First-principles data

| Compound | Space group | System | Method | Remark | Surface energy σ [J/m2] | experiment |
|---|---|---|---|---|---|---|
| (11-20)-oriented Ca2NCl surface | #166 | 10.9 Å thin film | PET-MAD-S 1.6 (machine-learned potential) | - | 1.05 | - |
| (001)-oriented rock salt ZrN surface | - | 6.9 Å thin film | LDA | - | 1.81 | - |
| WMo | Cmmm | (100) surface, 6.3 Å film | PBE | doubtful: it includes the strain energy of another functional's geometry | 3.80 | - |
| (010)-oriented ordered InP0.75As0.25 surface | #8 | 4.2 Å thin film | r2SCAN | - | 0.52 | - |
| (100)-oriented NiCoTi2Si2 surface | #31 | 5.5 Å thin film | PET-OMat-S (machine-learned potential) | - | 2.39 | - |
| (11-20)-oriented GaScMgO4 surface | #160 | 4.9 Å thin film | PBEsol | - | 1.35 | - |
| (11-20)-oriented AlIn2NSb2 surface | #156 | 4.1 Å thin film | PET-OMat-S (machine-learned potential) | - | 0.12 | - |
| (10-11)-oriented ordered Ba0.2Sr0.8 surface | #166 | 10.9 Å thin film | rev-vdW-DF2 | - | 0.44 | - |
| (110)-oriented ordered PbTe0.5S0.5 surface | #123 | 9.4 Å thin film | r2SCAN | doubtful: it includes the strain energy of another functional's geometry | 0.20 | - |
| Mg2SnSiN4 | I-4 | (100) surface, 4.7 Å film | PBE+D3 | doubtful: it includes the strain energy of another functional's geometry | 1.87 | - |
| (010)-oriented baddeleyite TiO2 surface | - | 7.3 Å thin film | PET-OMAD-S (machine-learned potential) | - | 1.93 | TiO2 (rutile, P42/mnm): mean surface energy = 2.2 J/m² (anhydrous surface) |
| (11-20)-oriented Al2SrSi2 surface | #164 | 4.2 Å thin film | MACE-MPA-0 (machine-learned potential) | - | 0.85 | - |